Simulation summary

compound & system & method & remark & result \\
\hline
amorphous Si$_3$N$_4$ surface with 4.3 NH$_2$ nm⁻² and 4.3 NH nm⁻² & reaction N-H* + SiH(NMe2)3 → N-SiH(NMe2)2* + HNMe2 (SiH(NMe2)3 = tris(dimethylamino)silane), 1.16 nm² surface unit cell & rev-vdW-DF2//r2SCAN+rVV10 & not checked against measurements; its edge-sharing tetrahedra may be unusually reactive; one patch of a glass that a learned potential made; the slab has a lower form & energy change of reaction from isolated reactants to adsorbed products -0.77 eV; reaction energy from the separated reactants to the separated products -0.65 eV; energy required to desorb the gaseous product 0.13 eV \\
a-InGaZnO$_4$ & O atom (of a hydroxyl; neighbours In at 2.12 Å (which has 6 O), In at 2.13 Å (6 O); H at 0.963 Å; 0.96 Å from the defect) at interstitial H (charge +1; as a hydroxyl; nearest metals In at 2.6 Å, In at 2.7 Å, Ga at 3.0 Å, Ga at 3.0 Å and Zn at 3.4 Å) & LAK with a full core hole on r2SCAN geometries & such values missed their lab check; a learned potential made the glass & oxygen K-edge absorption threshold shift ΔE relative to the same atom in the absence of the defect 1.27 eV; shift of the intensity-weighted mean energy of the O K-edge absorption vs. the same atom with the defect absent 0.90 eV \\